Calculations on tetragonal Hf4Ni4Si7 in I4/mmm with r2SCAN yield a nearest neighbours (Si–Si) of 2.34 Å, a nearest neighbours (Ni–Si) of 2.37 Å and a nearest neighbours (Hf–Si) of 2.69 Å. With r²SCAN+U, we obtain for orthorhombic SrMn2O4 in Pmmn an electrons per atom (filled shells, Mn 3d) of 4.9, a band centre from the valence band top (filled shells, Mn 3d) of -3.34 eV, an electrons per atom (filled shells, O 2p) of 5.1 and a band centre from the valence band top (filled shells, O 2p) of -2.96 eV. With r2SCAN, we obtain for orthorhombic Nb3In in Cmcm a wavelength (dip in reflectance) of 490 nm and a reflectance (dip in reflectance) of 51 %. Calculations on triclinic KLiBi2F8 in P-1 with r2SCAN yield a mean Bader charge (K) of 0.89 e, a mean Bader charge (Li) of 0.93 e, a mean Bader charge (Bi) of 2.27 e and a mean Bader charge (F) of -0.79 e. Calculations on tetragonal PrBiCu2O2Se2 in P4mm with r2SCAN yield a mean electron mass of 0.21 m_e. Calculations on tetragonal NbFe2Pt9 in P4/mmm with r2SCAN (remark: metallic, and in good metals electrons carry most of the heat) yield a bulk over shear modulus of 2.49, a longitudinal sound speed of 4.63 km/s, a transverse sound speed of 2.37 km/s, a mean sound speed of 2.65 km/s, a Debye temperature of 320 K and a minimum lattice thermal conductivity of 0.86 W/(m K). Calculations on orthorhombic Fe2PdPt in Cmmm with r2SCAN yield an interband ε2 (3 eV) of 15 and an interband ε2 (5 eV) of 6.6. Calculations on rhombohedral Sc4Ru2GaSn in R-3m with r2SCAN yield a mean Bader basin volume (Sc) of 10.9 Å³, a mean Bader basin volume (Ru) of 26.6 Å³, a mean Bader basin volume (Ga) of 22.0 Å³ and a mean Bader basin volume (Sn) of 26.6 Å³. With r²SCAN+rVV10, we obtain for orthorhombic Ac3SbN2 in Cmcm a mean Bader basin volume (Ac) of 28.9 Å³, a mean Bader basin volume (Sb) of 57.2 Å³ and a mean Bader basin volume (N) of 17.2 Å³. With r2SCAN, we obtain for tetragonal Mg5Ag4Bi in P4/mmm a mean Bader charge (Mg) of 1.53 e, a mean Bader charge (Ag) of -1.65 e and a mean Bader charge (Bi) of -1.05 e. With r2SCAN, we obtain for Zn(IO3)2 in P21 a hole mass (along b) of 2.9 m_e, a hole mass (at 7° from [10−1]) of 4.0 m_e and a hole mass (at 23° from [101]) of 8.6 m_e. Calculations on orthorhombic Hf4SiN2 in Cmcm with r2SCAN yield an interband ε2 (0.5 eV) of 53, an interband ε2 (0.75 eV) of 40, an interband ε2 (1 eV) of 39, an interband ε2 (1.25 eV) of 30, an interband ε2 (1.5 eV) of 23 and an interband ε2 (2 eV) of 19.